DFT results

With hybrid DFT (HSE06), we obtain for trigonal zinc pertechnetate (ZnTc₂O₈) in P3̄, trigonal a calculated least direct gap of 4.51 eV.
Calculations on verbeekite (palladium diselenide) with DFT (r2SCAN) yield a shear modulus of 31 GPa and a Young's modulus of 79 GPa.
Calculations on triclinic yttrium molybdate (Y₂Mo₃O₁₂) in P1̄, triclinic (temperature: 300) with Boltzmann equation in r2SCAN yield a mean lattice thermal conductivity at 300 K by the Boltzmann equation in r2SCAN of 1.82 W/(m K), a lattice thermal conductivity in its worst direction at 300 K by the Boltzmann equation in r2SCAN of 1.58 W/(m K), a ratio of the best direction's lattice thermal conductivity to the worst's at 300 K by the Boltzmann equation in r2SCAN of 1.30, a mean width of the phonons, as a share of their frequency, in r2SCAN at 300 K of 3.0 % and a share of the lattice thermal conductivity that is tunnelling between modes at 300 K by the Boltzmann equation in r2SCAN of 29.84 %.
Calculations on HfVO4 in Pca21 with r2SCAN+U yield a shear modulus of 78 GPa and a Young's modulus of 202 GPa.
With hybrid DFT (HSE06), we obtain for orthorhombic carbon diselenide (CSe₂) in Cmce, orthorhombic a calculated least direct gap of 2.67 eV.
With hybrid DFT (HSE06), we obtain for rhombohedral GdYCu₂O₄ in R3̄m, rhombohedral a calculated band gap of 3.9 eV.
Calculations on tetragonal LiCuO₂ in I4₁/amd, tetragonal with hybrid DFT (HSE06) yield a calculated least direct gap of 2.04 eV, a density of 5.12 g/cm³ and an energy above competing phases of 100 meV/atom.
Calculations on GdNiO3 in Pnma (double counting: following, bands: r2scan, kelvin: 600, wavelength: 633) with r2SCAN+DMFT at 600 K with no U on the anions, paramagnetic, at long wavelengths yield a long-wave refractive index by DMFT of 4.11.
Calculations on trigonal Ca₉Pd in P3̄m1, trigonal with r2SCAN, for the best-conducting or the mean polarisation (remark: above a zero of ε1 at 0.23 eV that is too damped to count) yield an energy of the lowest plasmon for the best-conducting or the mean polarisation of 4.17 eV.
Calculations on trigonal Mg₃Nb₆O₁₁ in P3̄m1, trigonal (temperature: 300, grain: 50) with Boltzmann equation in PET-MAD, on a structure that the potential relaxed and DFT didn't yield a mean lattice thermal conductivity at 300 K by the Boltzmann equation in a learned potential of 12.33 W/(m K), a lattice thermal conductivity in its best direction at 300 K by the Boltzmann equation in a learned potential of 12.85 W/(m K), a lattice thermal conductivity in its worst direction at 300 K by the Boltzmann equation in a learned potential of 11.30 W/(m K), a ratio of the best direction's lattice thermal conductivity to the worst's at 300 K by the Boltzmann equation in a learned potential of 1.14, a mean lattice thermal conductivity with one isotope of each element at 300 K by the Boltzmann equation in a learned potential of 12.62 W/(m K) and a mean width of the phonons, as a share of their frequency, at 300 K by the Boltzmann equation in a learned potential of 0.89 %.
Calculations on monoclinic Li₃ScTi₄Co₂Ni₃Ge₅ in C2, monoclinic with DFT (r2SCAN) yield a volume of 13 Å³ per atom.
Measurements on In2Se3 (phase not stated) find a density of 5.67 g/cm³ (300 K) and a cohesive energy of 3.05 eV per atom (heats of formation). Calculations on In2Se3 in Cm with r2SCAN+rVV10 yield a density of 5.96 g/cm³, an energy above competing phases of -20 meV/atom and a cohesive energy of 3.35 eV/atom.
Calculations on hexagonal NaMn₂Te₃ in P6₃/mmc, hexagonal with DFT (r2SCAN) yield a formation energy of -0.7 eV per atom.
With r2SCAN+rVV10, we obtain for tetragonal In₄As₃Te in I4̄2m, tetragonal a density of 5.43 g/cm³, an energy above competing phases of 109 meV/atom, a cohesive energy of 3.06 eV/atom and a states at Fermi level of 0.30 per eV per atom.
Calculations on tetragonal GaAl₄ in I4/m, tetragonal with DFT (r2SCAN) yield a formation energy of 0.0 eV per atom.
Calculations on tetragonal La₃Pd₇Au₂ in P4/mmm, tetragonal with r2SCAN+rVV10 yield a shear modulus of 48 GPa and a Young's modulus of 128 GPa.
Calculations on trigonal MgZn₂As₂ in P3̄m1, trigonal (temperature: 300, bands: hse06, carriers: electrons, doping: 19) with r2SCAN's bands fitted to HSE06's (with spin-orbit coupling) yield a band gap of the bands used, in HSE06 with spin-orbit coupling of 0.58 eV.
Calculations on monoclinic Cs₄Re₂O₉ in P2₁, monoclinic with DFT (r2SCAN) yield a density of 5.15 g/cm³, an energy above competing phases of 43 meV/atom and a cohesive energy of 4.86 eV/atom.
With r2SCAN+U, we obtain for Nb3V3O8 in Pmn21 a largest atomic moment of 2.19 μB, a magnetisation of 0.00 T and a lead of parallel spins over the best other order of -140 meV per magnetic atom.
Calculations on Li3PtGaGe in P3m1 with DFT (r2SCAN) yield a density of 7.03 g/cm³, a cohesive energy of 3.40 eV/atom and a states at Fermi level of 0.225 per eV per atom.
With Boltzmann equation in r2SCAN+U, with Ta's mass set to 58.7, we obtain for Li6Mg7Ni12Ta2O27 in P-3m1 (temperature: 300, mass of: Ta, mass: 58.7) (remark: without scattering by spins) a lattice thermal conductivity along b at 300 K by the Boltzmann equation in r2SCAN+U, with one element's mass changed of 8.21 W/(m K) and a lattice thermal conductivity along c at 300 K by the Boltzmann equation in r2SCAN+U, with one element's mass changed of 9.26 W/(m K).
With hybrid DFT (HSE06), we obtain for trigonal ScAl₃N₄ in P3m1, trigonal a magnetic moment of 0.0 μB per atom.
With r2SCAN, with independent particles, we obtain for monoclinic Pd₇Ga₂O₁₀ in C2/m, monoclinic a film's extinction coefficient k at 193 nm of 1.47 and a film's refractive index n at 193 nm of 2.04.
Calculations on hexagonal aluminium metaborate (AlB₃O₆) in P6₃/m, hexagonal with PBE0 yield a calculated band gap of 8.7 eV.
Calculations on monoclinic Er₂MoO₆ in P2/c, monoclinic (temperature: 300) with hybrid DFT (HSE06) yield a lattice thermal conductivity in its best direction at 300 K by the Boltzmann equation in HSE06 of 4.50 W/(m K), a mean lattice thermal conductivity with one isotope of each element at 300 K by the Boltzmann equation in HSE06 of 3.80 W/(m K), a share of the heat-carrying phonons' scattering that is by four-phonon collisions at 300 K by the Boltzmann equation in HSE06 of 4.4 %, a free path beyond which half of the heat is carried at 300 K by the Boltzmann equation in HSE06 of 38.0 nm, a lattice thermal conductivity along a at 300 K by the Boltzmann equation in HSE06 of 3.27 W/(m K) and a lattice thermal conductivity along b at 300 K by the Boltzmann equation in HSE06 of 4.50 W/(m K).
Calculations on tetragonal MgScZr₂N₄ in I4̄m2, tetragonal with DFT (r2SCAN) yield a volume of 12 Å³ per atom.
Calculations on Co3CrO6 in R3 (temperature: 300) with Boltzmann equation in the hybrid HSE06 (remark: without scattering by spins) yield a mean lattice thermal conductivity in HSE06 at 300 K of 73.4 W/(m K), a lattice thermal conductivity in its worst direction at 300 K by the Boltzmann equation in HSE06 of 69.81 W/(m K) and a ratio of the best direction's lattice thermal conductivity to the worst's at 300 K by the Boltzmann equation in HSE06 of 1.15.
With DFT-PBEsol, we obtain for YTh3Si8 in P-4m2 a shear modulus of 45 GPa and a Young's modulus of 118 GPa.
Calculations on orthorhombic SrCuP₃ in P2₁2₁2₁, orthorhombic with DFT (r2SCAN) yield a shear modulus of 42 GPa and a Young's modulus of 104 GPa.
With DFT (r2SCAN), we obtain for orthorhombic NdBiTeO₆ in P2₁2₁2₁, orthorhombic a formation energy of -2.0 eV per atom.
With r2SCAN+rVV10, we obtain for trigonal Pt₂InSe₃ in P3̄m1, trigonal a magnetic moment of 0.0 μB per atom.
With r2SCAN+rVV10, we obtain for monoclinic Cs₃SnPTe₂ in P2₁/c, monoclinic a formation energy of -0.9 eV per atom.